In experiments on undoped Mg3V2O8 (Cmce), the optical gap is 3.85 eV (fundamental absorption boundary, optical absorption). With DD-RSH-CAM, we obtain for Ca substituting for Mg (site 2 of 2) in Mg3V2O8 (space group Cmce) (1 in 6) a calculated largest gap near E_F of 6.949 eV and a calculated ε(lowest unoccupied) − ε(highest occupied) of 6.949 eV.
Experiment gives Nb2O5 (phase not stated) a band gap of 3.4 eV (n-type). With GW (G0W0 from r²SCAN), we obtain for a Ge substitutional on Nb in ζ-niobia (substituted fraction x = 1/8) (remark: doubtful) a calculated largest gap near E_F of 2.241 eV.
Calculations on an As substitutional on C in mercuric cyanamide (HgCN2) (space group P21/c) (substituted fraction x = 1/8) with hybrid DFT (HSE06) yield a calculated largest gap near E_F of 1.383 eV, a calculated ε(lowest unoccupied) − ε(highest occupied) of 1.201 eV, a total magnetic moment per cell of 1 Bohr magnetons and a highest spin moment of any atom of 0.365 Bohr magnetons.
Experiment gives undoped SrTaNO2 (perovskite, I4/mcm) an optical gap of 2.1 eV (powder, 298 K, diffuse reflectance onset). With DFT (r2SCAN), we obtain for a S substitutional on N in SrTaNO2 (space group P4mm) (substituted fraction x = 1/6) a calculated largest gap near E_F of 2.174 eV and a calculated ε(lowest unoccupied) − ε(highest occupied) of 0.000 eV.
Calculations on In2AlP3 (space group C222) with r²SCAN+D3(BJ) yield a calculated largest gap near E_F of 1.917 eV and a calculated ε(lowest unoccupied) − ε(highest occupied) of 1.917 eV.
Calculations on a neutral Sc vacancy in ScAl5N6 (space group P-4m2) (48-atom cell) with hybrid DFT (HSE06) yield a calculated largest gap near E_F of 1.548 eV, a calculated ε(lowest unoccupied) − ε(highest occupied) of 0.000 eV, a total magnetic moment per cell of 1 Bohr magnetons and a highest spin moment of any atom of 0.161 Bohr magnetons.
Calculations on Ge substituting for N (5-fold site) in K2BC3N3 (space group Fdd2) (1 in 12) with optB88-vdW (remark: doubtful) yield a calculated largest gap near E_F of 1.198 eV.
Experimentally, Ta2O5 (phase not stated) has a band gap of 4.0 eV (n-type). With r²SCAN+rVV10, we obtain for a Sb substitutional on Ta in tantalum(V) oxide (Ta2O5) (space group Pmmn) (with 12.5% antimony) a calculated largest gap near E_F of 2.748 eV and a calculated ε(lowest unoccupied) − ε(highest occupied) of 2.748 eV.
Calculations on neutral Ga on the Sc site in Sc2In3GaN6 (space group C2/m) (simulation box of 36 atoms) with hybrid DFT (HSE06) (remark: doubtful: the cells may differ in a second way, such as a distortion that only some of them made, so their differences needn't come from the stated change) yield a calculated largest gap near E_F of 1.585 eV and a calculated ε(lowest unoccupied) − ε(highest occupied) of 1.585 eV.
Calculations on WMoO4 (space group P-6m2) (+2% biaxial strain in the (0001) plane) with B3LYP yield a calculated largest gap near E_F of 0.943 eV and a calculated ε(lowest unoccupied) − ε(highest occupied) of 0.943 eV.
With vdW-DF-cx, we obtain for a neutral vacancy on the Sr sublattice (site 2 of 2) in Sr2CaPbSe4 (space group P2/m) (simulation box of 32 atoms) a calculated largest gap near E_F of 2.183 eV and a calculated ε(lowest unoccupied) − ε(highest occupied) of 0.000 eV.
With hybrid DFT (HSE06), we obtain for a neutral vacancy on the Pb sublattice (site 4 of 4) in Pb7Se6Te (space group P-1) (simulation box of 28 atoms) a calculated largest gap near E_F of 0.960 eV and a calculated ε(lowest unoccupied) − ε(highest occupied) of 0.000 eV.